First-principles data

1. an O vacancy in amorphous InGaZnO4 of low density (5.24 g/cm³), 168-atom sample no. 1: DD-PBE0 + transition-state theory with r2SCAN prefactors (remark: a learned potential made the glass; not checked against measurements; corrected for the glass's own relaxation) log10 of the defect diffusivity in cm²/s, charge +2, 100 °C -20.7, log10 of the defect diffusivity in cm²/s, charge +2, 200 °C -16.7, log10 of the defect diffusivity in cm²/s, charge +2, 300 °C -14.2, log10 of the defect diffusivity in cm²/s, charge +2, 400 °C -12.4
2. H_i in a-In-Ga-O (In:Ga = 1:5), 180-atom supercell, sample 8: HSE06 (relaxed in HSE06) + transition-state theory with r2SCAN prefactors (remark: a learned potential made the glass; the activation energy is too high, to judge by measurements) log10 of the defect diffusivity in cm²/s, charge +1, 100 °C -18.3, log10 of the defect diffusivity in cm²/s, charge +1, 200 °C -14.5, log10 of the defect diffusivity in cm²/s, charge +1, 300 °C -12.1, log10 of the defect diffusivity in cm²/s, charge +1, 400 °C -10.5
3. V_O in amorphous In-Ga-Zn-O (In:Ga:Zn = 4:1:1 at. ratio), 174-atom supercell, sample 5: HSE06 (relaxed in HSE06) + transition-state theory with r2SCAN prefactors (remark: a learned potential made the glass; not checked against measurements; the highest saddle's energy is only estimated; a lower path may be missing) log10 of the defect diffusivity in cm²/s, charge +2, 100 °C -22.2, log10 of the defect diffusivity in cm²/s, charge +2, 200 °C -17.5, log10 of the defect diffusivity in cm²/s, charge +2, 300 °C -14.5, log10 of the defect diffusivity in cm²/s, charge +2, 400 °C -12.4
4. interstitial H in amorphous Ga-Zn oxide (Ga:Zn = 1:2), 156-atom sample no. 6: r2SCAN + transition-state theory (remark: a learned potential made the glass; the activation energy is too high, to judge by measurements; a lower path may be missing) log10 defect diffusivity (cm²/s), 100 °C, EF at conduction band minimum, trapping at q = -1 -16.3, log10 defect diffusivity (cm²/s), 200 °C, EF at conduction band minimum, trapping at q = -1 -13.0, log10 defect diffusivity (cm²/s), 300 °C, EF at conduction band minimum, trapping at q = -1 -10.8, log10 defect diffusivity (cm²/s), 400 °C, EF at conduction band minimum, trapping at q = -1 -9.3
5. interstitial H in amorphous In-Ga-Zn oxide (In:Ga:Zn = 1:1:4), mean over samples: HISS + transition-state theory with r2SCAN prefactors (remark: a learned potential made the glass; the activation energy is too high, to judge by measurements) log10 of the defect diffusivity in cm²/s, charge +1, 100 °C -19.0, log10 of the defect diffusivity in cm²/s, charge +1, 200 °C -15.2, log10 of the defect diffusivity in cm²/s, charge +1, 300 °C -12.6, log10 of the defect diffusivity in cm²/s, charge +1, 400 °C -10.9
6. H_i in a-Ga-Zn-O (Ga:Zn = 1:1), 162-atom supercell, sample 6: DD-PBE0 + transition-state theory with r2SCAN prefactors (remark: a learned potential made the glass; the activation energy is too high, to judge by measurements) log10 of the defect diffusivity in cm²/s, charge +1, 100 °C -18.4, log10 of the defect diffusivity in cm²/s, charge +1, 200 °C -14.9, log10 of the defect diffusivity in cm²/s, charge +1, 300 °C -12.7, log10 of the defect diffusivity in cm²/s, charge +1, 400 °C -11.1
7. V_O in amorphous In-Ga-Zn-O (In:Ga:Zn = 1:4:1 at. ratio), 174-atom supercell, sample 7: HSE06 + transition-state theory with r2SCAN prefactors (remark: a learned potential made the glass; not checked against measurements) log10 of the defect diffusivity in cm²/s, charge +2, 100 °C -24.1, log10 of the defect diffusivity in cm²/s, charge +2, 200 °C -19.6, log10 of the defect diffusivity in cm²/s, charge +2, 300 °C -16.6, log10 of the defect diffusivity in cm²/s, charge +2, 400 °C -14.6
8. an O vacancy in amorphous In-Ga-Zn oxide (In:Ga:Zn = 3:1:1), 168-atom sample no. 6: r2SCAN + transition-state theory (remark: a learned potential made the glass; not checked against measurements; the highest saddle's energy is only estimated) log10 defect diffusivity (cm²/s), 300 °C, EF at conduction band minimum, trapping at q = 0 -13.0, log10 defect diffusivity (cm²/s), 400 °C, EF at conduction band minimum, trapping at q = 0 -11.3
9. an O vacancy in amorphous In-Ga-Zn oxide (In:Ga:Zn = 2:1:3), 162-atom sample no. 7: HSE06 + transition-state theory with r2SCAN prefactors (remark: a learned potential made the glass; not checked against measurements) log10 of the defect diffusivity in cm²/s, charge +2, 100 °C -20.2, log10 of the defect diffusivity in cm²/s, charge +2, 200 °C -16.1, log10 of the defect diffusivity in cm²/s, charge +2, 300 °C -13.5, log10 of the defect diffusivity in cm²/s, charge +2, 400 °C -11.6
10. H_i in a-Ga-Zn-O (Ga:Zn = 2:1), 168-atom supercell, sample 5: HSE06 (relaxed in HSE06) + transition-state theory with r2SCAN prefactors (remark: a learned potential made the glass; the activation energy is too high, to judge by measurements) log10 defect diffusivity (cm²/s), 100 °C, EF at conduction band minimum, trapping at q = -1 -25.8, log10 defect diffusivity (cm²/s), 200 °C, EF at conduction band minimum, trapping at q = -1 -20.5, log10 defect diffusivity (cm²/s), 300 °C, EF at conduction band minimum, trapping at q = -1 -17.1, log10 defect diffusivity (cm²/s), 400 °C, EF at conduction band minimum, trapping at q = -1 -14.7
11. O-site vacancy in 2:1 In:Zn amorphous oxide (cation atomic ratio), sample-averaged: HSE06 (relaxed in HSE06) + transition-state theory with r2SCAN prefactors (remark: a learned potential made the glass; not checked against measurements) log10 defect diffusivity (cm²/s), 100 °C, EF at conduction band minimum, trapping at q = 0 -16.0, log10 defect diffusivity (cm²/s), 200 °C, EF at conduction band minimum, trapping at q = 0 -12.8, log10 defect diffusivity (cm²/s), 300 °C, EF at conduction band minimum, trapping at q = 0 -10.7, log10 defect diffusivity (cm²/s), 400 °C, EF at conduction band minimum, trapping at q = 0 -9.2
12. V_O in amorphous In-Ga-Zn-O (In:Ga:Zn = 2:1:2 at. ratio), 161-atom supercell, sample 4: HISS + transition-state theory with r2SCAN prefactors (remark: a learned potential made the glass; not checked against measurements; corrected for the glass's own relaxation) log10 of the defect diffusivity in cm²/s, charge +2, 100 °C -23.5, log10 of the defect diffusivity in cm²/s, charge +2, 200 °C -19.0, log10 of the defect diffusivity in cm²/s, charge +2, 300 °C -15.9, log10 of the defect diffusivity in cm²/s, charge +2, 400 °C -13.8